First-principles data

Q: What does DFT (r2SCAN) give for the (001) facet of Pt4Co5 (Cmcm, orthorhombic) (slab: large)?
A: The O adsorption energy (r2SCAN) is 1.43 eV.

Task: estimate the DFT (r2SCAN) result for the (101) surface of Na2BiCu4O8 (Ibam) (slab: large).
Answer: O adsorption energy (r2SCAN) 3.17 eV, OOH adsorption energy (r2SCAN) 3.78 eV and E_ads(O) − E_ads(OOH) (r²SCAN) -0.60 eV

Task: estimate the DFT (r2SCAN) result for the (0001) facet of Sc6Tl2Sb3Te6 (P6_3/mcm, hexagonal).
Answer: O adsorption energy (r2SCAN) 0.23 eV

Task: estimate the DFT (r2SCAN) result for the (0001) facet of IrOs (P-3m1, trigonal).
Answer: O adsorption energy (r2SCAN) 0.93 eV, N adsorption energy (r2SCAN) 0.15 eV and r²SCAN adsorption energy difference ΔE_N* − ΔE_O* -0.79 eV

Task: estimate the DFT (r2SCAN) result for the (001) surface of Mn2Rh2Sb (P4/nmm).
Answer: O adsorption energy (r2SCAN) 1.51 eV, CO adsorption energy (r2SCAN) -0.70 eV and E_ads(O) − E_ads(CO) (r²SCAN) 2.21 eV

Q: What does DFT (r2SCAN) give for the (001) facet of ZnCo2 (P2_1/m, monoclinic) (slab: large)?
A: The O adsorption energy (r2SCAN) is 0.20 eV.

Task: estimate the DFT (r2SCAN) result for the (001) facet of GaZn23Ni34NaGe5 (Cmmm, orthorhombic).
Answer: O adsorption energy (r2SCAN) 0.03 eV, CO adsorption energy (r2SCAN) -1.75 eV and E_ads(O) − E_ads(CO) (r²SCAN) 1.78 eV

Task: estimate the DFT (r2SCAN) result for the (001) surface of TlRh2O4 (P21/m).
Answer: O adsorption energy (r2SCAN) 3.50 eV

Task: estimate the DFT (r2SCAN) result for the (107) facet of Pt4Fe2Cr (I4/mmm, tetragonal) (slab: large).
Answer: O adsorption energy (r2SCAN) -0.73 eV

Task: estimate the DFT (r2SCAN) result for the (0001) facet of Cu3Li (P6_3/mmc, hexagonal).
Answer: O adsorption energy (r2SCAN) 0.08 eV, CO adsorption energy (r2SCAN) -1.02 eV and E_ads(O) − E_ads(CO) (r²SCAN) 1.11 eV

Task: estimate the DFT (r2SCAN) result for the (0001) facet of Ta16CsC8P4Se8 (P-6m2, hexagonal).
Answer: O adsorption energy (r2SCAN) 2.43 eV

Q: What does DFT (r2SCAN) give for the (010) facet of Co2Fe (Fmmm, orthorhombic) (slab: large)?
A: The O adsorption energy (r2SCAN) is -0.38 eV.

Q: What does DFT (r2SCAN) give for the (0001) surface of Ni15Au6Si (P3) (slab: large)?
A: The O adsorption energy (r2SCAN) is 2.66 eV, the OOH adsorption energy (r2SCAN) is 4.44 eV and the E_ads(O) − E_ads(OOH) (r²SCAN) is -1.78 eV.

Task: estimate the DFT (r2SCAN) result for the (001) facet of PtRhCo2 (P2/m, monoclinic) (slab: large).
Answer: O adsorption energy (r2SCAN) 0.38 eV

Q: What does DFT (r2SCAN) give for the (210) facet of FeB-type HfSi?
A: The O adsorption energy (r2SCAN) is -1.66 eV.

Task: estimate the DFT (r2SCAN) result for the (110) facet of GaRh2Fe3 (P4/mmm, tetragonal) (slab: large).
Answer: O adsorption energy (r2SCAN) -1.08 eV

Q: What does DFT (r2SCAN) give for the (010) facet of Mn3As (Cmcm, orthorhombic) (slab: large)?
A: The O adsorption energy (r2SCAN) is 1.13 eV.

Q: What does DFT (r2SCAN) give for the (001) facet of Ag2CuTi (P4/nmm, tetragonal)?
A: The O adsorption energy (r2SCAN) is 1.42 eV.

Q: What does DFT (r2SCAN) give for the (111) facet of Co7Fe (Fm-3m, cubic) (slab: large)?
A: The O adsorption energy (r2SCAN) is -0.57 eV.

Task: estimate the DFT (r2SCAN) result for the (2-10) surface of Co2Ni13 (P-1).
Answer: O adsorption energy (r2SCAN) -0.22 eV

Task: estimate the DFT (r2SCAN) result for the (0001) facet of InAu8Pd3 (P3m1, trigonal) (slab: large).
Answer: O adsorption energy (r2SCAN) 1.71 eV, OOH adsorption energy (r2SCAN) 4.06 eV and E_ads(O) − E_ads(OOH) (r²SCAN) -2.34 eV

Q: What does DFT (r2SCAN) give for the (001) surface of Ca2Hg5In (Pmmn)?
A: The O adsorption energy (r2SCAN) is -0.34 eV, the CO adsorption energy (r2SCAN) is -0.50 eV and the E_ads(O) − E_ads(CO) (r²SCAN) is 0.17 eV.

Task: estimate the DFT (r2SCAN) result for the (001) facet of Cu5LiNa4O6F2 (P2_1/m, monoclinic) (slab: large).
Answer: O adsorption energy (r2SCAN) 3.00 eV and E_ads(O) − E_ads(OOH) (r²SCAN) -1.13 eV

Task: estimate the DFT (r2SCAN) result for the (001) facet of Pd4IrCo3 (P4mm, tetragonal) (slab: large).
Answer: O adsorption energy (r2SCAN) 1.20 eV

Q: What does DFT (r2SCAN) give for the (001) surface of Fe3Ir2Ga (Immm) (slab: large)?
A: The O adsorption energy (r2SCAN) is 0.65 eV.

Q: What does DFT (r2SCAN) give for the (0001) facet of Au2Pd (P-3m1, trigonal) (slab: large)?
A: The O adsorption energy (r2SCAN) is 2.69 eV, the OOH adsorption energy (r2SCAN) is 4.61 eV and the E_ads(O) − E_ads(OOH) (r²SCAN) is -1.93 eV.

Q: What does DFT (r2SCAN) give for the (0001) surface of NiCu4C4 (P-3m1) (slab: large)?
A: The O adsorption energy (r2SCAN) is 3.50 eV, the OOH adsorption energy (r2SCAN) is 5.00 eV and the E_ads(O) − E_ads(OOH) (r²SCAN) is -1.50 eV.

Q: What does DFT (r2SCAN) give for the (11-20) facet of AgS (P6_3/mmc, hexagonal) (slab: large)?
A: The O adsorption energy (r2SCAN) is 1.42 eV, the OH adsorption energy (r2SCAN) is 0.83 eV and the E_ads(O) − E_ads(OH) (r²SCAN) is 0.59 eV.

Q: What does DFT (r2SCAN) give for the (100) facet of Cu4Te5Se (Pmmn, orthorhombic) (slab: large)?
A: The O adsorption energy (r2SCAN) is 1.68 eV, the OH adsorption energy (r2SCAN) is 0.62 eV and the E_ads(O) − E_ads(OH) (r²SCAN) is 1.06 eV.

Task: estimate the DFT (r2SCAN) result for the (010) facet of FeB (Cmcm, orthorhombic) (slab: large).
Answer: O adsorption energy (r2SCAN) -0.40 eV

Task: estimate the DFT (r2SCAN) result for the (111) facet of orthorhombic Mo2C.
Answer: O adsorption energy (r2SCAN) -1.90 eV, C adsorption energy (r2SCAN) 0.73 eV and r²SCAN adsorption energy difference ΔE_C* − ΔE_O* 2.63 eV

Task: estimate the DFT (r2SCAN) result for the (001) surface of MgRu30Zn4Si (P-1).
Answer: O adsorption energy (r2SCAN) -0.23 eV, C adsorption energy (r2SCAN) 2.97 eV and r²SCAN adsorption energy difference ΔE_C* − ΔE_O* 3.19 eV